DFT results

formula  system  theory  remark  log10 of the uptake rate on Ru(0001) over that on fluorinated SiO2 (150 °C)  log10 of the uptake rate on Ru(0001) over that on fluorinated SiO2 (250 °C)  log10 of the uptake rate on Ru(0001) over that on fluorinated SiO2 (350 °C)
bare Ru(0001) versus amorphous SiO2 with 4.1 F per nm²  initial uptake of tricarbonyl(trimethylenemethane)ruthenium after the inhibitor (dimethylamino)trimethylsilane (100 Pa; a layer with a one-molecule gap in each cell wherever it stays), 10 Pa precursor partial pressure  transition-state theory on optB88-vdW//r2SCAN+rVV10 (no better than guessing on published processes)  r2SCAN+rVV10 missed its lab check on sticking probabilities; first steps on ideal surfaces, not a film's selectivity; one patch of a glass that a learned potential made; the slab has a lower form; this approach missed its lab check on selectivity; uptake on Ru(0001) may be too high; uptake on fluorinated SiO2 is rough  19.2  16.2  14.2